Calculated properties

formula, system, method, remark, result
aqueous oxidation of the Ge-Ge bond of Ge(OGeH3)2(GeH3)-GeH3 (a cluster model of germanium under its native oxide) by H2O2, "explicit solvation by 3 extra waters, 1 molar etchant, oxidation in more than one elementary step", r²SCAN-D4/SMD//B3LYP-D4, "this method missed its lab check; in ωB97M-V/SMD it lies below a neighboring minimum, so is no barrier from that side", "G_rel of the 1st TS (Ge–O formation with 2-fold H transfer, 25 °C, separated reactants as reference) 62.4 kJ mol⁻¹"
neutral Ge–O bond hydrolysis in GeH2(SiH3)–OH (SiGe cluster model) in water, "associative mechanism, in pure water, 3 extra water molecules treated explicitly", ωB97M-V/SMD//B3LYP-D4, "this method missed its lab check; in ωB97M-V/SMD it lies below a neighboring minimum, so is no barrier from that side", "G_rel of the 1st TS (Ge–O formation with 2-fold H transfer, 25 °C, separated reactants as reference) 101.7 kJ mol⁻¹; relative Gibbs energy of TS2 at 25 °C (Ge-O cleavage and 2 H transfers, separated reactants set to zero) 101.3 kJ mol⁻¹"
"breaking of the boron–oxygen bond of BF2–OSi(OH)3, a molecular model of borosilicate glass, by the F⁻ anion in water", "extra explicit waters: 3, etchant: 1 M, mechanism: associative", r²SCAN-D4/SMD//B3LYP-D4, "this method missed its lab check; no saddle was found, so a constrained structure stands in for it", Gibbs free energy of the first transition state (B-O bond formation and H transfer) relative to the separated reactants at 25 °C -1.6 kJ mol⁻¹
the aqueous cleavage of the Sn-N bond of Sn(OH)3-NHSn(OH)3 (a cluster model of the oxidised surface of a nitride of Sn) by H2O2 (keeping its O-O bond), "3 further explicit waters, etchant at 1 mol/L, a path on which the metal first binds the new group", r²SCAN-D4/SMD//B3LYP-D4, "this method missed its lab check; includes the metal's uptake of water; the metal may hold too few waters; forms with a further bridge, which can be much lower, were left out", "Gibbs free energy of the first transition state (Sn-O bond formation and H transfer) relative to the separated reactants at 25 °C -96.0 kJ mol⁻¹; ΔG of the intermediate vs. separated reactants (bond intact, new ligand other than H2O on the metal, 25 °C) -118.8 kJ mol⁻¹; Gibbs free energy of TS2 (Sn–N bond cleavage with H transfer) relative to the separated reactants at 25 °C -60.2 kJ mol⁻¹; free energy of the product complex with respect to the isolated reactants at 25 °C -135.2 kJ mol⁻¹"
aqueous-phase Si–H bond breaking induced by F⁻ in the SiH(SiH3)(OH)–H cluster representing Si, "extra explicit waters: 3, etchant: 1 M, mechanism: associative", r²SCAN-D4/SMD//B3LYP-D4, "this method missed its lab check; no saddle was found, so a constrained structure stands in for it", Gibbs free energy of the first transition state (Si-F bond formation) relative to the separated reactants at 25 °C 44.3 kJ mol⁻¹
the aqueous cleavage of the Si-Cl bond of Si(SiH3)3-Cl (a cluster model of silicon after a halogen's etch) by F⁻, "1 further explicit water, etchant at 1 mol/L, associative path", ωB97M-V/SMD//B3LYP-D4, "this method missed its lab check; no saddle was found, so a constrained structure stands in for it; with so few waters the separated reactants lie too high, so the etchant seems too reactive", Gibbs free energy of the first transition state (Si-F bond formation) relative to the separated reactants at 25 °C 22.3 kJ mol⁻¹; Gibbs free energy of TS2 (Si–Cl bond cleavage) relative to the separated reactants at 25 °C -66.8 kJ mol⁻¹
"Si-H bond oxidation by H2O2 together with HF in water, with the Si(OSiH3)2(SiH3)-H cluster representing silicon's native oxide", "1 mol dm⁻³ preassociated etchant, 3 further water molecules treated explicitly, oxidation in more than one elementary step", ωB97M-V/C-PCM//B3LYP-D4, "this method missed its lab check; in ωB97M-V/SMD it lies below a neighboring minimum, so is no barrier from that side", Gibbs free energy of the first transition state (Si-O bond formation and H transfer) relative to the separated reactants at 25 °C 64.2 kJ mol⁻¹
Si-O acid hydrolysis of Si(OH)3-OH by H3O⁺(aq), "microsolvated with 1 extra H2O, 1 mol·L⁻¹ etchant, associative (via adduct)", DLPNO-CCSD(T)/CBS//B3LYP-D4 plus ωB97M-V/SMD solvation, "this method missed its lab check; in ωB97M-V/SMD it lies below a neighboring minimum, so is no barrier from that side; with so few waters the separated reactants lie too high, so the etchant seems too reactive", Gibbs free energy of the first transition state (Si-O bond formation and H transfer) relative to the separated reactants at 25 °C 57.2 kJ mol⁻¹; Gibbs free energy of TS2 (Si–O bond cleavage with H transfer) relative to the separated reactants at 25 °C 58.6 kJ mol⁻¹
the aqueous cleavage of the Si-H bond of Si(SiH3)2F-H (a cluster model of silicon) by acid hydrolysis with H3O⁺, "3 further explicit waters, etchant at 1 mol/L, associative path", ωB97M-V/SMD//B3LYP-D4, "this method missed its lab check; no saddle was found, so a constrained structure stands in for it; probably too high, as the hydronium must stay beside the bond", Gibbs free energy of the first transition state (Si-O bond formation) relative to the separated reactants at 25 °C 73.5 kJ mol⁻¹
"Si(CH3)(OH)2–OSiH3 + H3O⁺(aq) (Si–O acid hydrolysis, low-k OSG cluster model)", "extra explicit waters: 4, etchant: 1 M, mechanism: associative", ωB97M-V/SMD//B3LYP-D4, "this method missed its lab check; in ωB97M-V/SMD it lies below a neighboring minimum, so is no barrier from that side; probably too high, as the hydronium must stay beside the bond", "G_rel of the 1st TS (Si–O formation with 2-fold H transfer, 25 °C, separated reactants as reference) 78.8 kJ mol⁻¹"
"reaction Si(OH)3-OAl(OH)2(H2O) + HF (aqueous Si–O cleavage, Al silicate cluster model)", "extra explicit waters: 3, etchant: 1 M, mechanism: associative", r²SCAN-D4/SMD//B3LYP-D4, "this method missed its lab check; includes the metal's uptake of water; the metal may hold too few waters; forms with a further bridge, which can be much lower, were left out", "Gibbs free energy of the first transition state (Si-F bond formation) relative to the separated reactants at 25 °C 15.2 kJ mol⁻¹; free-energy difference at 25 °C (first intermediate, an adduct, minus separated reactants) 9.4 kJ mol⁻¹"
the aqueous cleavage of the Si-Si bond of Si(OH)3-SiH2SiH3 (a cluster model of silicon) by water, "3 further explicit waters, in pure water, associative path", PBE0-D3(BJ)/SMD//B3LYP-D4, "this method missed its lab check; in ωB97M-V/SMD it lies below a neighboring minimum, so is no barrier from that side", Gibbs free energy of the first transition state (Si-O bond formation) relative to the separated reactants at 25 °C 53.1 kJ mol⁻¹
the aqueous oxidation of the Si-C bond of Si(OH)F2-CH2SiH3 (a cluster model of SiC or SiCO) by H2SO5, "3 further explicit waters, etchant at 1 mol/L, its parts already together, multistep oxidation", ωB97M-V/C-PCM//B3LYP-D4, "this method missed its lab check; in ωB97M-V/SMD it lies below a neighboring minimum, so is no barrier from that side", Gibbs free energy of the first transition state (Si-O bond formation and H transfer) relative to the separated reactants at 25 °C 74.3 kJ mol⁻¹
Si–Si bond breaking by F⁻ attack on SiF3-SiH2SiH3 in water (cluster model for Si), "extra explicit waters: 3, etchant: 1 M, mechanism: associative", ωB97M-V/C-PCM//B3LYP-D4, "this method missed its lab check; no saddle was found, so a constrained structure stands in for it", Gibbs free energy of the first transition state (Si-F bond formation) relative to the separated reactants at 25 °C 29.5 kJ mol⁻¹
the aqueous cleavage of the Si-N bond of SiF3-NHBH2 (a cluster model of SiBN) by F⁻, "3 further explicit waters, etchant at 1 mol/L, associative path", ωB97M-V/C-PCM//B3LYP-D4, "this method missed its lab check; no saddle was found, so a constrained structure stands in for it", Gibbs free energy of the first transition state (Si-F bond formation) relative to the separated reactants at 25 °C 26.5 kJ mol⁻¹
the aqueous oxidation of the Si-H bond of SiH(SiH3)(OH)-H (a cluster model of silicon) by H2O2, "3 further explicit waters, etchant at 1 mol/L, multistep oxidation", DLPNO-CCSD(T)/CBS//B3LYP-D4 plus ωB97M-V/SMD solvation, "this method missed its lab check; in ωB97M-V/SMD it lies below a neighboring minimum, so is no barrier from that side", Gibbs free energy of the first transition state (Si-O bond formation and H transfer) relative to the separated reactants at 25 °C 81.3 kJ mol⁻¹
the aqueous cleavage of the Si-O bond of Si(OSiH3)3-OSiH3 (a cluster model of SiO2) by H3PO4, "3 further explicit waters, etchant at 1 mol/L, associative path", ωB97M-V/SMD//B3LYP-D4, this method missed its lab check, "Gibbs free energy of the first transition state (Si-O bond formation) relative to the separated reactants at 25 °C 62.7 kJ mol⁻¹; free-energy difference at 25 °C (first intermediate, an adduct, minus separated reactants) 55.7 kJ mol⁻¹"
"aqueous SiH(SiH3)2-H + H2O reaction (Si-H cleavage, Si cluster model)", "associative mechanism, in pure water, 6 extra water molecules treated explicitly", LC-ωPBE-D3(BJ)/SMD//B3LYP-D4, "this method missed its lab check; in ωB97M-V/SMD it lies below a neighboring minimum, so is no barrier from that side", "G_rel of the 1st TS (Si–O formation with 2-fold H transfer, 25 °C, separated reactants as reference) 100.2 kJ mol⁻¹"
"the aqueous cleavage of the Si-C bond of SiF3-CH2F (a cluster model of a low-k film, as made or after a plasma) by F⁻", "3 further explicit waters, etchant at 1 mol/L, associative path", DLPNO-CCSD(T)/CBS//B3LYP-D4 plus ωB97M-V/SMD solvation, "this method missed its lab check; no saddle was found, so a constrained structure stands in for it", Gibbs free energy of the first transition state (Si-F bond formation) relative to the separated reactants at 25 °C 32.4 kJ mol⁻¹